Task: estimate the LAK ΔSCF on r2SCAN geometries result for a Zn atom (neighbours O at 1.90, 1.92, 2.02 and 2.41 Å; nearest metal In at 3.01 Å; 2.5 Å from the defect) at an O vacancy (charge +2; the missing O was bonded to 2 In and 1 Zn; nearest metals In at 2.2 Å, Zn at 2.5 Å, Ga at 2.9 Å, In at 3.4 Å and Zn at 3.5 Å) in InGaZnO4 (amorphous, quench rate = 3 K/ps) (remark: not checked against measurements; a learned potential made the glass; without the cell's charged background, about 0.2 eV higher per unit of positive charge).
Answer: core-electron binding energy shift ΔCEBE of Zn 2p from the Zn mean in the defect-free film 0.79 eV

Task: estimate the LAK ΔSCF on r2SCAN geometries result for a Zn atom (neighbours O at 1.94, 2.10 and 2.13 Å; H at 1.68 Å; nearest metal Zn at 2.71 Å; 1.68 Å from the defect) at interstitial H (charge -1; as H on metal; nearest metals Zn at 1.7 Å, Zn at 2.0 Å, Zn at 2.2 Å, Zn at 3.0 Å and Ga at 3.2 Å) in amorphous gallium-zinc oxide (1:5 Ga:Zn) (remark: not checked against measurements; a learned potential made the glass; usually not the lowest form at this charge; without the cell's charged background, about 0.2 eV higher per unit of positive charge).
Answer: core-electron binding energy shift ΔCEBE of Zn 2p from the Zn mean in the defect-free film 0.03 eV